Computed values

## LaOH [P4/nmm], N substituting for O, 12.5% N
revTPSS results
total spin moment m_s of the cell: 1 μ_B
largest on-site spin moment: 0.483 μ_B

## potassium mercury bismuth antimonide K₂Hg₂BiSb [P6̄m2], point defect In_Hg (next to 3 Sb), 1 in 8
PBEsol results
remark: doubtful: the moment doesn't fit the electron count, so bands are partly filled on this k-mesh
total spin moment m_s of the cell: 0.531 μ_B
largest on-site spin moment: 0.052 μ_B

## orthorhombic MgSiN2 [Pna21], neutral Mg vacancy, 32-atom cell
PBEsol results
total spin moment m_s of the cell: 2 μ_B
largest on-site spin moment: 0.279 μ_B

## M'-YTaO₄, neutral point defect Y_Ta, 24-atom cell
RPBE results
remark: doubtful
total spin moment m_s of the cell: 2 μ_B

## alpha-MoTe₂, point defect In_Mo, 12.5% In
PBE results
remark: doubtful
total spin moment m_s of the cell: 0.000 μ_B
largest on-site spin moment: 0.000 μ_B

## CaF2 [Fm-3m], neutral F vacancy, 24-atom cell
PBE+D2 results
total spin moment m_s of the cell: 1 μ_B
largest on-site spin moment: 0.031 μ_B

## In₅P₂As₂Sb [Cm], neutral point defect V_In (site 5 of 5), 30-atom cell
PBE results
remark: doubtful: the moment doesn't fit the electron count, so bands are partly filled on this k-mesh
total spin moment m_s of the cell: 0.556 μ_B
largest on-site spin moment: 0.191 μ_B

## Mg2STe [Cm], Bi substituting for Te, under +2.4% of biaxial strain in the (11-20) plane (on the ordered crystal's own axes), 1 in 8
PBE0@PBE results
total spin moment m_s of the cell: 1 μ_B
largest on-site spin moment: 0.203 μ_B

## lead tin selenide PbSn₄Se₅ [I4/mmm], point defect As_Se (next to 4 Pb and 2 Sn), 20% As
LDA results
remark: doubtful
total spin moment m_s of the cell: 0.000 μ_B
largest on-site spin moment: 0.000 μ_B

## stishovite (SiO2) [P42/mnm], neutral Si vacancy, 48-atom cell
PBE results
remark: doubtful: the moment doesn't fit the electron count, so bands are partly filled on this k-mesh
total spin moment m_s of the cell: 3.006 μ_B
largest on-site spin moment: 0.328 μ_B

## Li₄GeO₄ [Cmcm], point defect Al_Ge, 1 in 4
PBEsol results
total spin moment m_s of the cell: 1 μ_B
largest on-site spin moment: 0.190 μ_B

## Ba₃Sr₂Ta₂Nb₂O₁₅ [P3m1], neutral point defect Nbᵢ, 24-atom cell
r2SCAN results
remark: doubtful
total spin moment m_s of the cell: 0.005 μ_B
largest on-site spin moment: 0.010 μ_B

## ordered Mg₀.₅Zn₀.₅O [Cm], neutral point defect V_Zn (site 1 of 4), 32-atom cell
PBEsol results
total spin moment m_s of the cell: 2 μ_B
largest on-site spin moment: 0.409 μ_B

## lead cadmium bromide PbCdBr₄ [P2/m], neutral point defect V_Cd, 24-atom cell
LDA results
remark: doubtful: the moment doesn't fit the electron count, so bands are partly filled on this k-mesh
total spin moment m_s of the cell: 1.11 μ_B
largest on-site spin moment: 0.087 μ_B

## ordered Ge₀.₅Si₀.₅O₂ [P2₁], neutral point defect V_Si, 24-atom cell
PBEsol results
total spin moment m_s of the cell: 4 μ_B
largest on-site spin moment: 0.596 μ_B

## yttrium niobium oxide YNbO₄ [P2/c], point defect Ca_Y, 1 in 4
PBEsol results
total spin moment m_s of the cell: 0.914 μ_B
largest on-site spin moment: 0.057 μ_B